Q: What does LDA on r²SCAN+rVV10 geometries give for a free-standing (101) film of 6 cation layers cut from rutile (P42/mnm) TiO2 (2×1 cell, with 1 NH3 taken up on each face per 50 Å² cell) (remark: not checked against measurements; sensitive to the arrangement of H)?
A: The absolute difference in E_vac between the top and bottom surfaces is 0.00 eV.

Task: estimate the LDA on r²SCAN+rVV10 geometries result for a free-standing HfO₂ slab (parent phase: tetragonal P42/nmc, orientation: (101), cation layers: 5) (indexed with a = 3.6 Å, b = 3.6 Å, c = 5.2 Å, coverage of 3 NH₃ per 45 Å² on each surface) (remark: not checked against measurements; it may have no barrier to the lower form; sensitive to the arrangement of H; only metastable).
Answer: absolute difference in E_vac between the top and bottom surfaces 0.00 eV